Within r2SCAN, tetragonal Mo5Ta4Ti in P4/mmm is found to have a D(EF) with spin-orbit interaction of 0.93 per eV per atom. Within r2SCAN, hexagonal Mg3PtSc3Si2 in P-62m is found to have a D(EF) with spin-orbit interaction of 0.26 per eV per atom and a SOC-corrected cohesive energy of 4.26 eV atom⁻¹. hexagonal La10Sb3Sn3 in P-62m was studied in r2SCAN, where its D(EF) with spin-orbit interaction equals 0.62 per eV per atom. triclinic Ca13Ir2 in P-1 was studied in r2SCAN, where its D(EF) with spin-orbit interaction equals 0.77 per eV per atom and its SOC-corrected cohesive energy equals 2.81 eV atom⁻¹. Pd3Au4In in Immm was studied in r2SCAN, where its D(EF) with spin-orbit interaction equals 0.38 per eV per atom. rhombohedral SbSe2Zr2 in R-3m was studied in r2SCAN+rVV10, where its D(EF) with spin-orbit interaction equals 0.54 per eV per atom. Within r2SCAN, tetragonal Ba2CaPt4Zn3 in P-4m2 is found to have a D(EF) with spin-orbit interaction of 0.37 per eV per atom. Within r2SCAN, tetragonal AlCd3Pt4 in P4/mmm is found to have a D(EF) with spin-orbit interaction of 0.27 per eV per atom. orthorhombic B7RuTa3 in Cmcm was studied in r2SCAN, where its D(EF) with spin-orbit interaction equals 0.21 per eV per atom and its SOC-corrected cohesive energy equals 7.10 eV atom⁻¹. tetragonal BaGa2Pt4 in P42/mnm was studied in r2SCAN, where its D(EF) with spin-orbit interaction equals 0.48 per eV per atom. monoclinic As4HfNi2Pd2Zr2 in Pm was studied in r2SCAN, where its D(EF) with spin-orbit interaction equals 0.12 per eV per atom. Within r2SCAN+rVV10, tetragonal Br2Ca2Cu2O4Yb in I4/mmm is found to have a D(EF) with spin-orbit interaction of 0.59 per eV per atom.